First-principles data

According to r2SCAN on HSE06 geometries, germanium replacing zirconium adjacent to germanium replacing zirconium in monoclinic zirconium(IV) oxide (No. 14) (charge -1, spin 1/2, about C1 symmetry, nucleus: O with 3 Zr at 2.13 to 2.24 Å and 1 Ge at 2.41 Å, 2.41 Å from the atom with the most spin) (remark: this charge is never the stable one) has a ¹⁷O quadrupolar coupling constant CQ of -0.93 MHz and a N↑ − N↓ in the atom's Voronoi cell of 0.086 electrons.
At the r²SCAN level, tantalum(III) nitride(10-10) (No. 189) (ε-phase structure, 18.0 Å slab, relaxed in the 1×1 cell, cut between atomic planes 1.50 Å apart, with Ta and N outermost on one side and Ta on the other, on the side cut with Ta outermost, for the outermost Ta atom) (remark: r2SCAN probably overstates the clean faces' magnetism; may depend on the slab's thickness) shows an outward displacement from the ideal bulk position of -0.17 Å, a lateral displacement relative to the bulk-terminated position of 0.12 Å, a net Bader charge of 1.45 e, a d_min(Ta-N) of 2.069 Å and an on-site magnetic moment m of 0.36 μ_B.
At the LAK on r2SCAN geometries level, an O atom (bonded to 4 In at 2.09 to 2.32 Å) in amorphous InZnO_x (In/Zn = 1/1) (defect-free, quenched sample 5) (remark: such values missed their lab check; a learned potential made the glass) shows a ¹⁷O C_Q of 2.35 MHz.
At the r2SCAN+rVV10 level, a surface O atom (bonded to Si, and to W of the adsorbate; level with the adsorbate-free surface's top heavy atom) beside the adsorbed product of the step O-WF5* + N2H4 → O-WF4(NHNH2)* + HF (earlier: WF6 binds at O-H and loses F as HF) on hydroxylated α-cristobalite SiO2(101) (single silanols, 4.9 OH/nm²) (coverage 0.61 per nm²) (remark: the product may have lower forms) shows an O–Si bond length of 1.62 Å and a substrate–adsorbate bond distance d(O–W) of 1.86 Å.
According to harmonic transition-state theory on r2SCAN+rVV10//rev-vdW-DF2, surface decomposition of Ir(CO)* to Ir* + CO* over Ir(100) (remark: the same calculation in rev-vdW-DF2 missed its lab check on barriers) has a base-10 logarithm of the forward reaction rate constant in s⁻¹ at 200 °C of 7.5, a base-10 logarithm of the forward reaction rate constant in s⁻¹ at 300 °C of 8.4, a base-10 logarithm of the forward reaction rate constant in s⁻¹ at 400 °C of 9.0 and a lg(k_rev/s⁻¹) at 300 °C, site-normalised, unit coverages of 7.7.
At the r²SCAN level, an O atom (bonded to 2 Ga and 2 Zn; 3.13 Å from the defect) at an O vacancy holding one H (charge +1; as H on metal; the missing O was bonded to 1 Ga and 2 Zn; nearest metals Zn at 1.7 Å, Zn at 1.8 Å, Ga at 2.9 Å, Zn at 3.0 Å and Zn at 3.5 Å) in amorphous GaZnO_x (Ga/Zn = 1/5) (remark: not checked against measurements; a learned potential made the glass; without the cell's charged background, about 0.2 eV higher per unit of positive charge; with the core hole its sign may differ) shows an initial-state O 1s binding energy relative to the average for oxygen in the defect-free film of 0.94 eV and a defect-induced initial-state shift in the O 1s binding energy of the same atom of 0.03 eV.
According to HSE06 ΔSCF on r2SCAN geometries, Cl on O's site next to Mg on Al's site in alpha-Al2O3 (R-3c) (charge 0, atom: Mg with 5 O at 1.87 to 2.21 Å and 1 Cl at 2.29 Å, part of the defect) (remark: such values missed their lab check, which had only other elements; the frozen core may make Mg's shifts 10 to 20% too large) has a Mg 2p XPS chemical shift vs. Mg on the Al site (q = -1) of 0.76 eV.
According to r2SCAN+rVV10, a single W adatom on the Cu_0.75Al_0.25 top layer of Cu(111) (remark: not checked against measurements; functionals disagree on its spin; the added element's arrangement is assumed) has a lowest hopping diffusion barrier of 0.225 eV and an activation barrier for atomic exchange between the adatom and the surface layer of 0.739 eV.